First-principles data

## OH-covered wurtzite CoO(0001) (5.7 bridging OH/nm²) as a model for the native oxide on Co, reaction C2H5O* + H2O → EtOH + OH* at a full inhibitor layer of ethanol (bound by EtOH + OH* → C2H5O* + H2O; 5.7 per nm²), 1.40 nm² of surface per supercell
HSE06-D3(BJ)//r2SCAN+rVV10 results
remark: r2SCAN+rVV10 missed its lab check on layers' densities and losses; includes a rearrangement of the surface; the reference surface relaxed to a lower form
activation barrier (from the adsorbed state): 0.62 eV

## bare ruthenium(0001), reaction CH3O3S* + H2O → MeSO3H + OH* at a full inhibitor layer of methanesulfonic acid (bound by MeSO3H → CH3SO3* + ½ H2; 5.7 per nm²), 1.57 nm² of surface per supercell
optB88-vdW//r2SCAN+rVV10 results
remark: r2SCAN+rVV10 missed its lab check on layers' densities and losses; the reference surface relaxed to a lower form; the top comes before the co-reactant splits
activation barrier (from the adsorbed state): 2.51 eV
transition-state energy (relative to the separated reactants): 2.00 eV

## a-Al₂O₃ with 7.2 F/nm², reaction RuCp2 → Ru(C5H5)* + C5H5* (RuCp2 = bis(cyclopentadienyl)ruthenium), 1.11 nm² of surface per supercell
optB88-vdW//r2SCAN+rVV10 results
remark: r2SCAN+rVV10 missed its lab check on barriers; a lower path may exist; a structure isn't fully relaxed; one patch of a glass that a learned potential made; the slab has a lower form
activation barrier (from the adsorbed state): 3.06 eV
transition-state energy (relative to the separated reactants): 1.98 eV

## amorphous WO₃ slab with a surface OH density of 4.1 per nm², modeling the native oxide on tungsten, reaction O-H* + Mo(PhEt)2 → O-Mo(PhEt)(PhEt·H)* (Mo(PhEt)2 = bis(ethylbenzene)molybdenum), 1.46 nm² of surface per supercell
optB88-vdW//r2SCAN+rVV10 results
remark: r2SCAN+rVV10 missed its lab check on barriers; a lower path may exist; a spin crossing wasn't calculated; an electron probably moves on adsorption; one patch of a glass that a learned potential made; the adsorbed molecule is an ion; the path was followed in a higher electronic state
activation barrier (from the adsorbed state): 1.02 eV

## bare copper(111), reaction Mo(PhEt)2 → MoC8H10* + C8H10* (Mo(PhEt)2 = bis(ethylbenzene)molybdenum), 1.48 nm² of surface per supercell
optB88-vdW//r2SCAN+rVV10 results
remark: r2SCAN+rVV10 missed its lab check on barriers; crowded by its periodic images; the adsorbed molecule is an ion; the path was followed in a higher electronic state; the saddle may be that of another motion
activation barrier (from the adsorbed state): 1.58 eV

## bare tungsten(110), reaction Hf(MeCp)2Me2 → Hf(MeCp)Me2* + MeCp* (Hf(MeCp)2Me2 = dimethylbis(methylcyclopentadienyl)hafnium) at a full inhibitor layer of acetic acid (bound by AcOH → C2H3O2* + ½ H2; 7.4 per nm²), 1.48 nm² of surface per supercell
optB88-vdW//r2SCAN+rVV10 results
remark: not checked against measurements; a surface atom is drawn up, over an unknown barrier; from a constrained structure, not a true saddle; its electronic state is in doubt; the inhibitors move aside, over an unknown barrier
activation barrier (from the adsorbed state): 9.49 eV

## a-HfO₂ with 6.7 F/nm², reaction MoOCl4 → MoOCl3* + Cl* (with one of the surface's O pulled off it and onto the Mo in the product's settled form), 1.19 nm² of surface per supercell
HSE06-D3(BJ)//r2SCAN+rVV10 results
remark: r2SCAN+rVV10 missed its lab check on barriers; a lower path may exist; an unconfirmed saddle; one patch of a glass that a learned potential made; the slab has a lower form
activation barrier (from the adsorbed state): 0.98 eV
transition-state energy (relative to the separated reactants): -0.80 eV

## copper native-oxide model Cu₂O(100) (5.6 bridging OH nm⁻²) with the O-MoOF₃* formed by O-H* + MoOF₄ → O-MoOF₃* + HF, reaction MoOF3* + H2 → MoHF3(OH)*, 1.43 nm² of surface per supercell
optB88-vdW//r2SCAN+rVV10 results
remark: not checked against measurements; the precursor's own reaction is doubtful
activation barrier (from the adsorbed state): 1.67 eV
transition-state energy (relative to the separated reactants): 1.57 eV
reaction energy (from the separated reactants to the adsorbed products): 1.12 eV

## bare cubic TaN(100), distorted, reaction MoO2Cl2 → MoOCl2* + O* at a full inhibitor layer of pyridine (bound by pyridine → C5H4N* + ½ H2; 5.2 per nm²), 1.54 nm² cell
rev-vdW-DF2//r2SCAN+rVV10 results
remark: not checked against measurements; the adsorbed precursor is ionized, so this holds only at about one per cell; the ideal slab's distortion is peculiar to this cell; the reference layer relaxed to a lower form
activation barrier (from the adsorbed state): 1.89 eV

## buckled-dimer p(2×2) phase of the clean Si₀.₅Ge₀.₅ (100) face, reaction Si3H8 → Si2H5* + SiH3*, 1.22 nm² of surface per supercell
optB88-vdW//r2SCAN+rVV10 results
remark: r2SCAN+rVV10 missed its lab check on barriers; a lower path may exist; one random arrangement of the alloy
activation barrier (from the adsorbed state): 0.74 eV
transition-state energy (relative to the separated reactants): -0.10 eV

## clean (100) surface of TiN, reaction C2H5S* → C2H4 + S* + H* at a full inhibitor layer of diethyl sulfide (bound by Et2S → C2H5S* + C2H5*; 2.2 per nm²), 1.78 nm² of surface per supercell
optB88-vdW//r2SCAN+rVV10 results
remark: r2SCAN+rVV10 missed its lab check on layers' densities and losses
activation barrier: 1.89 eV
reaction energy (to the adsorbed products): 1.44 eV
reaction energy (to the separated products): 1.88 eV
desorption energy of the gaseous product: 0.44 eV

## hydroxylated monoclinic ZrO2(-111), with 4.5 bridging OH per nm², carrying the product of O-H* + Ru(cymene)(chd) → O-Ru(cymene)(chd·H)*, reaction Ru(cymene)(chd·H)* + H2 → RuH(cymene)* + chd·H2, 1.33 nm² of surface per supercell
r2SCAN+rVV10 results
remark: not checked against measurements; a lower path may exist
activation barrier (from the adsorbed state): 0.80 eV
transition-state energy (relative to the separated reactants): 0.68 eV

## H/Ge(100)-(2×1) at one H per dimer atom, reaction MoOCl4 → MoOCl3* + Cl*, 1.28 nm² of surface per supercell
optB88-vdW//r2SCAN+rVV10 results
remark: r2SCAN+rVV10 missed its lab check on barriers; an electron probably moves on adsorption; the saddle may be that of another motion
activation barrier (from the adsorbed state): 0.86 eV

## a-MoO₃ surface (4.1 OH nm⁻²) representing the native oxide of molybdenum, reaction O-[C4H12NSi]* + MoCl5 → O-MoCl4* + [C4H12NSi]Cl at a full inhibitor layer of bis(dimethylamino)dimethylsilane (bound by SiMe2(NMe2)2 + H* → SiC4H12N* + C2H7N; 2.0 per nm²), 1.46 nm² of surface per supercell
rev-vdW-DF2//r2SCAN+rVV10 results
remark: not checked against measurements; a structure isn't fully relaxed; one patch of a glass that a learned potential made
activation barrier (from the adsorbed state): 0.83 eV

## non-crystalline SiO₂ with 4.1 OH nm⁻², on which O-H* + WCl₅ → O-WCl₄* + HCl has taken place, reaction WCl4* + H2 → WHCl3* + HCl, 1.45 nm² of surface per supercell
r2SCAN+rVV10 results
remark: not checked against measurements; one patch of a glass that a learned potential made; the precursor's own reaction is doubtful; the saddle may be that of another motion; the slab has a lower form
activation barrier (from the adsorbed state): 1.04 eV
transition-state energy (relative to the separated reactants): 0.97 eV

## bare cobalt(0001), reaction MoCl5 → MoCl4* + Cl* at a full inhibitor layer of butanethiol (bound by BuSH → C4H9S* + ½ H2; 6.1 per nm²), 1.47 nm² of surface per supercell
optB88-vdW//r2SCAN+rVV10 results
remark: not checked against measurements; a surface atom is drawn up, over an unknown barrier; from a constrained structure, not a true saddle; the adsorbed precursor is ionized, so this holds only at about one per cell
activation barrier (from the adsorbed state): 3.13 eV